First-principles data

Formula, Symmetry, Functional, Result
KLiZnS2, I-4m2, r2SCAN meta-GGA, energy above hull 0.0 meV/atom; cohesive energy 3.28 eV/atom; density 2.84 g/cm³
Ir4Y2GeSi3, P-4m2, r2SCAN meta-GGA, shear modulus 69.3 GPa; Young's modulus 185 GPa; Poisson ratio 0.34; density 10.9 g/cm³; hydrostatic bulk modulus 190 GPa; universal anisotropy index 0.02
SnAuEr, P63mc, r2SCAN meta-GGA, mean Bader charge (Er) 1.64 e; mean Bader charge (Au) -1.38 e; mean Bader charge (Sn) -0.26 e
Mg5Ni4Ag, P4/mmm, r2SCAN meta-GGA, plasma frequency 5.00 eV; rms Fermi velocity 6.49 ×10⁵ m/s; resistivity times mean free path 13.7 ×10⁻¹⁶ Ω m²; lowest plasma frequency 4.38 eV; highest plasma frequency 5.28 eV; resistivity times mean free path along best axis 11.9 ×10⁻¹⁶ Ω m²